Simulation summary

CHC adsorbed on (100)-oriented CoSi with Co/Si termination after predeposition of 16.2 Si atoms/nm², surface cell area 1.17 nm² by rev-vdW-DF2 (remark: this method missed its lab check on clean surfaces; the surface itself rearranges; the layer rearranges into a lower form than its reference; the layer is metastable) -> ΔEf [CH₄(g)/H₂(g) reference] 2.23 eV, change in adsorption energy relative to the clean surface (positive = weaker binding) -1.03 eV
SiSiSi adsorbed on the Mo(321) surface by RPBE//rev-vdW-DF2 (remark: the same calculation in rev-vdW-DF2 missed its lab check; an adsorbate's atoms are at most weakly bonded to each other) -> ΔEf [SiH₄(g)/H₂(g) reference] -4.31 eV